At the r²SCAN+rVV10 level, Pca2₁ HfO2 with Ca on 3.12% and Nb on 6.25% of the cation sites (stress-free, one quasi-random Hf29Nb2CaO64 cell, uniform polarization reversal through the tetragonal structure) (remark: not checked against measurements) shows an energy barrier to polarisation reversal, ΔEb of 70.9 meV per formula unit, an E_reversed − E_initial (dopants fixed in place) of -3.9 meV per formula unit and a half of the polarisation reversal 2P_s along the c-axis of 54.3 μC cm⁻².
According to r2SCAN meta-GGA, the recoil ejection of SiCl2 from the surface of rearranged form of amorphous SiO2 with free OH, then modified (added HCl: 4.1 per nm²) (kick along the outward normal to the group SiCl2 as a whole, which has 2 Si-O bonds to the surface and whose Si lies 1.29 Å below the highest atom, 1.45 nm² cell at 0 K) (remark: a learned potential made the glass) has a ⟨d(Si-O)⟩ to the surface before the kick of 1.60 Å, a ⟨d(Si-Cl)⟩ within the group before the kick of 2.02 Å, a group Bader charge q_Bader before recoil of 1.62 e, an initial Bader charge of the Si recoil atom of 3.09 e and a mean Bader charge on the bonded O neighbors before the kick of -1.62 e.
At the PBEsol ΔSCF on r²SCAN+rVV10 geometries level, an O atom (in OH; bonded to H, and to 3 Cu of the surface) of the adsorbed product of the step H2O → OH* + H* (H2O dissociates at a bond to H) on uncovered (111) face of copper (coverage 1.14 per nm²) (remark: the product may have lower forms) shows a BE(O 1s) relative to the Fermi edge with single-line experimental calibration of 531.32 eV.
According to optB88-vdW on rev-vdW-DF2 geometries, an ordered monolayer of the thiol C8H18S (R-SH → RS* + H*, R = octyl, H* on a surface anion) on clean (001) surface of monoclinic ZrO2 (2.48 molecules per nm², 2 per cell) (remark: this kind of calculation missed its lab check; such changes were mostly too negative; the surface may rebuild to a lower form; includes a rearrangement of the surface) has a ΔΦ (vacuum level shift, no band bending) of -0.67 eV.
At the HSE06 ΔSCF on r²SCAN+rVV10 geometries level, a C atom (in C5H7O2; bonded to O and 2 C; one of 2 alike) of reacted acetylacetone (enol) (split into C5H7O2 (on In) and H (on O)) on hydroxylated cubic bixbyite In2O3(111) (3.4 bridging OH/nm²) (coverage 0.56 per nm²) (remark: other products may be lower; less sure, as electrons probably drifted into a level that the hole pulls down) shows a C 1s binding energy (referenced to the vacuum level of the adsorbate-free surface, calibrated to one measured line) of 291.60 eV.
At the r2SCAN meta-GGA level, Mg at the Σ3(112)[1-10] symmetric tilt GB in fcc Ir (substituting for Ir, 5.52 solute atoms per nm²) shows a min. Mg-Ir interatomic distance, d_min of 2.69 Å, a min. Mg-Mg interatomic distance, d_min of 2.72 Å, a Mg solute Bader net charge of 1.62 e and a Δδn (normal expansion, relative to clean GB) of 0.00 Å.
At the r²SCAN+rVV10 level, the etch step (*N)2(*NH)Si(OCH3) + HF(g) → (*N)2(*NH)SiF + CH3OH(g) (HF replacing OCH3) on β-Si3N4(0001) surface with 6.0 NH2 groups and 6.0 NH groups per nm² (1.50 nm² cell) (remark: not checked against measurements) shows an adsorption energy E_ads before reaction (negative = exothermic) of -0.86 eV.
At the r²SCAN+rVV10 level, P in place of Ni at the Pnma NiSi(010)–2L graphene coincidence interface (one solute atom per 1.13 nm², matched at 4:21 surface cells, rotated by 12.6°, graphene strained by 2.4% and 1%) (remark: the same calculation in r2SCAN missed its lab check; an idealized interface, with no sites tried inside the graphene) shows a change in ideal work of separation per segregant atom, Rice-Wang thermodynamic model, segregant on the NiSi fracture surface (negative if embrittling) of -0.73 eV and a change in interfacial work of separation ΔW_sep per area, solute on the NiSi side after fracture of -0.10 J/m^2.
According to DFT-LDA, wurtzite-type AlN with beryllium substituted on 4.17% and titanium on 4.17% of the cation sites (stress-free, one quasi-random Al44Be2Ti2N48 cell) (remark: not checked against measurements) has a unit-cell dimension a of 3.088 Å and a c lattice parameter of 4.923 Å.
At the HSE06 hybrid DFT level, a Ga-site vacancy close to the interface of SiO2 on the polar GaN faces (1.2 Å into the GaN from interface 2, the N face, (000-1), of GaN against SiO2, at a site bonded to 4 N) (remark: one site in one model; a metastable level; the defect moves or rebonds away from this site; this method missed its lab check) shows a (-1/-2) charge transition level above the VBM of GaN of 1.80 eV, a (-1/-2) charge transition level below the CBM of GaN of 1.41 eV, a Fermi level above the amorphous SiO2 VBM at which charge states -1 and -2 have equal formation energy of 2.86 eV and a depth of the (-1/-2) defect level below the conduction band edge of amorphous SiO2 of 4.61 eV.
At the B2GP-PLYP-D3(BJ)//ωB97X-D3(BJ) level, the gas-phase dissociative electron attachment e⁻ + MoCl2(NCMe) → MoCl(NCMe)⁻ (rearranged) + Cl (NCMe: acetonitrile) (remark: not checked against measurements) shows a 0 K thermochemical threshold energy of 2.84 eV.
According to r²SCAN-D4/SMD//B3LYP-D4, Ge–Si bond oxidation by peracetic acid in water (Ge(GeH3)(SiH3)(OH)–SiH3 cluster model of SiGe) (3 further explicit waters, etchant at 1 mol/L, multistep oxidation) (remark: this method missed its lab check; the change with temperature is unreliable; the vibrations don't confirm a saddle; ωB97M-V's barriers for Ge and SiGe are far above those from measured etch rates) has a common logarithm of the transition-state theory (TST) rate per bond per second in 1 molar etchant at 80 °C of 0.9.
At the r²SCAN on PBEsol geometries level, substitutional Cr on the Ta site at the 1/2⟨111⟩ screw dislocation in Ta in Im-3m (Burgers vector 1/2⟨111⟩, line along ⟨111⟩, one defect per 8.5 Å of line) (remark: this method missed its lab check) shows a defect–dislocation interaction energy, with attraction counted as positive of 0.03 eV.
According to ωB97M-V//ωB97X-D3(BJ), the exchange reaction TaH3(CH3O)2(g) + AlH3(g) → TaH4(CH3O)(g) + AlH2(CH3O)(g) (remark: not checked against measurements; the saddle lies below the separated products) has a ΔH‡ (298 K, singlet path, vs. separated reactants) of -75.8 kJ/mol.
According to LAK ΔSCF on r²SCAN geometries, a Ga atom (neighbours O at 1.79, 1.90, 1.91 and 1.94 Å; nearest metal Ga at 2.81 Å; 2.4 Å from the defect) at an O vacancy (charge +2; the missing O was bonded to 1 Ga and 2 Zn; nearest metals Zn at 1.8 Å, Ga at 2.4 Å, Zn at 2.5 Å, Zn at 2.7 Å and Ga at 2.8 Å) in a-InGaZnO (In:Ga:Zn = 1:3:6) (remark: not checked against measurements; a learned potential made the glass; includes a lasting rearrangement of the glass; without the cell's charged background, about 0.2 eV higher per unit of positive charge) has a Ga 2p BE shift vs. mean Ga BE of the defect-free film of 0.68 eV.
According to PBEsol ΔSCF on r²SCAN geometries, a sulfur–titanium defect pair (S_{C}–Ti_{Si}) in 4H-SiC in P6_3mc (4H polytype, charge +2, on the C site with 4 Si at 1.89 Å and the Si site with 4 C at 1.88 to 1.89 Å, atom: S with 3 Si at 2.19 Å and 1 Ti at 2.46 Å, part of the defect) (remark: such values missed their lab check, which had only other elements) has a S 2p core-level binding energy shift relative to substitutional S on the C site in charge state +2 of -0.42 eV.
At the HSE06 ΔSCF on r²SCAN+rVV10 geometries level, a C atom (in C6H17HfN3; bonded to 2 H, N and Hf) of the adsorbed product of the step O-Hf(NMe2)3* + O → O-Hf(NMe2)2(NMeCH2)* + OH (earlier: Hf(NMe2)4 binds at O-H and loses NMe2 as HNMe2) on monoclinic HfO2(-111) hydroxylated to 2.3 bridged and 2.3 terminal OH groups/nm² (coverage 0.76 per nm²) (remark: its lab check passed, but had no case like this; the product may have lower forms; less sure, as electrons probably drifted into a level that the hole pulls down; about the mean of a spin-split line) shows a C 1s binding energy (referenced to the vacuum level of the adsorbate-free surface, calibrated to one measured line) of 289.76 eV.
According to LAK on r²SCAN geometries, a Ga atom (bonded to 5 O at 1.84 to 2.12 Å) in amorphous Ga-Zn oxide (Ga:Zn = 1:2) (defect-free, quenched sample 4) (remark: such values missed their lab check; a learned potential made the glass) has a nuclear quadrupole coupling constant C_Q of ⁷¹Ga of -11.3 MHz.
According to r²SCAN+rVV10, one O2 molecule on free-standing monolayer h-BN with a triangular 16-atom hole (ten B and six N) whose 12 rim atoms are replaced by O (the relaxed defect's two sides differ, and one is called the upper, in its physisorption well on the upper side) has a height of its centre of mass above the sheet's mid-plane of 0.27 Å, a lateral distance of the center of mass from the defect center of 0.11 Å, a molecular tilt angle relative to the sheet normal of 90 deg, a net molecular charge (Bader) of -0.01 e, a shortest distance from the molecule's O to the sheet's O of 3.24 Å and a minimum distance between O of the molecule and B of the sheet of 3.82 Å.
At the RPBE//r²SCAN+rVV10 level, the reaction N2H4 → NHNH2* + H* (dissociative adsorption) on unpassivated Au(111) surface (1.16 nm² cell) (remark: not checked against measurements) shows an E_ads before reaction (negative = bound) of -0.08 eV, a product energy referenced to the separated reactants of 1.62 eV and a ΔE_rxn from the separated reactants to the product, at the most favourable site found of 1.67 eV.
According to r²SCAN+rVV10, the reaction Sr-O + NH3 → Sr-NH2 + H-O of one molecule with one Sr-O bond in a-SrTiO3 (mean over 3 typical bonds) (remark: barely checked against measurements; a learned potential made the glass; probably about 0.2 eV too low, to judge by coupled cluster on molecules; the search is unsure in glasses with a metal; at some sites the attacked bond doesn't fully break) has a relative TS energy ΔETS (w.r.t. the gas-phase reactant and guest-free glass) of 1.63 eV.
At the RPBE//rev-vdW-DF2 level, MoO2Br2(ads) on Al-precovered Mo(321) with an Al areal density of 5.4 × 10^14 cm⁻² (1.11 nm² cell) (remark: the same calculation in rev-vdW-DF2 missed its lab check on clean surfaces; it may split as it lands; an adsorbed state may be short-lived) shows a change in adsorbate binding energy from the clean surface (positive = weakened, negative = strengthened) of 1.13 eV.
At the DFT (PBEsol) level, wurtzite-type GaN with magnesium substituted on 16.7% and silicon on 16.7% of the cation sites ((0001) film at +2% biaxial strain, one quasi-random Ga32Mg8Si8N48 cell, uniform polarization reversal through the layered hexagonal structure) (remark: not checked against measurements) shows an energy barrier to polarisation reversal, ΔEb of 405.1 meV per formula unit, an E_reversed − E_initial (dopants fixed in place) of 2.9 meV per formula unit and a half of the polarisation reversal 2P_s along the c-axis of 126.2 μC cm⁻².
At the ωB97M-V/SMD//B3LYP-D4 level, Ge-H bond oxidation by H2SO5 in water (SiGe cluster model GeH2(SiH3)-H) (3 further explicit waters, etchant at 1 mol/L, its parts already together, one-step oxidation) (remark: this method missed its lab check; probably too high, as this functional overestimates saddles with a long O-O bond) shows a transition-state Gibbs free energy relative to separated reactants, Ge-O and H-O formation, Ge-H and O-O cleavage and H transfer at 25 °C of 133.3 kJ/mol.